Calculated properties

bare W(110), HfCl4 adsorbed on a full inhibitor layer of 1-hexyne (bound by BuCCH → C6H9* + ½ H2; 5.4 per nm²), less one molecule per cell,, 1.48 nm² cell
functional: r2SCAN+rVV10
d_min(Hf_molecule–H_inhibitor): 3.44 Å
Hf height of the precursor above the pristine layer's top heavy atom: 2.1 Å
net Bader charge of the adsorbed molecule: 0.01 e